DFT results

Task: estimate the MVS result for a neutral Nb vacancy (6-fold site) in a sheet of Nb2CSSe (35-atom cell).
Answer: density of electronic states g(E) within roughly 0.4 eV on either side of the Fermi level 0.274 states/eV per atom

Q: What does vdW-DF-cx give for PtPdCu6 (P4/mmm)?
A: The density of electronic states g(E) within roughly 0.4 eV on either side of the Fermi level is 0.404 states/eV per atom.

Q: What does AM05 give for a neutral Li interstitial in Ba3Sc2O7 (I4/mmm) (60-atom cell) (remark: doubtful: a missing or small moment may come from starting with too little spin, or none)?
A: The density of electronic states g(E) within roughly 0.4 eV on either side of the Fermi level is 0.907 states/eV per atom.

Q: What does optPBE-vdW give for Ta-site Nb (next to 7 Al, 5 Cu, 1 Ta and 3 W) in Ta₃WCu₄Al₄ (Cm, no. 8) (1/9 substitution)?
A: The density of electronic states g(E) within roughly 0.4 eV on either side of the Fermi level is 0.428 states/eV per atom.

Task: estimate the r²SCAN result for Ba₆Au₃Cu₉ZnAs₁₁ (C222, no. 21).
Answer: density of electronic states g(E) within roughly 0.4 eV on either side of the Fermi level 0.337 states/eV per atom

Q: What does r2SCAN+D3(BJ) give for Si-site Ga (site 2 of 4) in HfTi₄Mo₃Si₈ (Pmm2, no. 25) (1/16 substitution)?
A: The density of electronic states g(E) within roughly 0.4 eV on either side of the Fermi level is 0.533 states/eV per atom.

Task: estimate the r²SCAN result for Fe substituting for Co in CoPd7 (C2/m) (1 in 4).
Answer: density of electronic states g(E) within roughly 0.4 eV on either side of the Fermi level 0.988 states/eV per atom, spin polarisation in the vicinity of the Fermi level -35.14 %, M_tot per cell 20.09 μB and max. atomic spin moment ms 3.603 μB

Q: What does LAK give for Hf₄Ti₂PdSb (Pm, no. 6)?
A: The density of electronic states g(E) within roughly 0.4 eV on either side of the Fermi level is 0.923 states/eV per atom.

Q: What does HISS give for a neutral S vacancy (site 4 of 4) in Sc5S7 (C2/m) (36-atom cell)?
A: The density of electronic states g(E) within roughly 0.4 eV on either side of the Fermi level is 0.185 states/eV per atom.

Task: estimate the HSE06 result for Co-site Cd in CoNb₃S₆ (P6₃22, no. 182) (1/4 substitution).
Answer: density of electronic states g(E) within roughly 0.4 eV on either side of the Fermi level 0.158 states/eV per atom

Task: estimate the r²SCAN result for a neutral Al vacancy (next to 2 Ag, 4 Al and 6 Ti) in Ti3AgAl4 (P2/m) (32-atom cell).
Answer: density of electronic states g(E) within roughly 0.4 eV on either side of the Fermi level 0.721 states/eV per atom

Q: What does r²SCAN give for Ti substituting for Zr in ZrNbRu2 (P4/mmm) (1 in 8)?
A: The density of electronic states g(E) within roughly 0.4 eV on either side of the Fermi level is 0.929 states/eV per atom.

Task: estimate the PBEsol result for a neutral P-on-Ni antisite defect in SrCoNiP₂ (I4̄m2, no. 119) (25-atom supercell).
Answer: density of electronic states g(E) within roughly 0.4 eV on either side of the Fermi level 0.675 states/eV per atom, M_tot per cell 0.000 μB and max. atomic spin moment ms 0.000 μB

Task: estimate the HSE06 result for a neutral Ba-on-Cu antisite in Ba3Cu3Si2 (R-3m) (32-atom cell).
Answer: density of electronic states g(E) within roughly 0.4 eV on either side of the Fermi level 0.424 states/eV per atom

Task: estimate the HSE06 result for Pd-site Cu in TaPd₂ (Immm, no. 71) (1/18 substitution) (remark: doubtful: the cells may differ in a second way, such as a distortion that only some of them made, so their differences needn't come from the stated change).
Answer: density of electronic states g(E) within roughly 0.4 eV on either side of the Fermi level 0.451 states/eV per atom

Q: What does SCAN+rVV10 give for substitutional Mn in fcc copper (3.7% Mn doping)?
A: The density of electronic states g(E) within roughly 0.4 eV on either side of the Fermi level is 0.286 states/eV per atom, the spin polarisation in the vicinity of the Fermi level is -6.54 %, the M_tot per cell is 4.643 μB and the max. atomic spin moment ms is 4.006 μB.